Q: What does DD-PBE0 on HSE06 geometries give for Fe on Ga's site next to P on N's site in wurtzite GaN (P63mc) (charge 0, spin 5/2, about C3v symmetry, nucleus: Fe with 3 N at 1.95 Å and 1 P at 2.25 Å, part of the defect and with the most spin) (remark: transition-metal guests' couplings missed their lab check; the orbital term is left out, and may be large)?
A: The isotropic ⁵⁷Fe hyperfine coupling a is -12.5 MHz and the axial ⁵⁷Fe hyperfine coupling b (A∥ = a + 2b) is -0.47 MHz.